LAK on r2SCAN geometries gives W_Sn-doped Zn2SnO4 (P4122) at 12.5% site fraction, 1.5×10²¹ W/cm³ (periodic array of neutral dopants, at the undoped r2SCAN lattice, no spin-orbit coupling) (remark: not checked against measurements; dopant states pin the Fermi level, so the carrier count is an estimate) an average position of the lowest majority-spin W d state in the conduction band above E_VBM of 2.57 eV, an onset of the lowest majority-spin W d-derived states in the conduction band above the VBM of 2.41 eV, a top of the lowest spin-majority W d-derived band in the CB, measured from the VBM of 2.72 eV, an electron occupancy of the lowest spin-up (majority) W d level in the conduction band of 96 % and a fraction on W of the lowest W d level in the majority-spin conduction band of 72 %.